Computed values

ilmenite-type MnNiO3
functional: PBE
max. atomic moment: 2.25 Bohr magnetons
magnetization: 0.25 T
E(lowest non-FM order) − E(FM): -189 meV per magnetic atom
experiment: ordered moment = 2.2 μB (for Mn, neutron diffraction), saturation magnetisation = 0.126 T (ilmenite, 298 K)

IrFe6Ge (space group R-3m, #166)
functional: r2SCAN
max. atomic moment: 2.96 Bohr magnetons
magnetization: 1.96 T
magnitude of the spin polarization at the Fermi level: 17 %
E(lowest non-FM order) − E(FM): 189 meV per magnetic atom

perovskite MnPrO3
functional: r2SCAN+U
remark: 4f moments left out
max. atomic moment: 3.44 Bohr magnetons
magnetization: 0.77 T
E(lowest non-FM order) − E(FM): 9 meV per magnetic atom

FeMnSiN3 (space group P21, #4)
functional: r2SCAN
max. atomic moment: 3.59 Bohr magnetons
magnetization: 0.00 T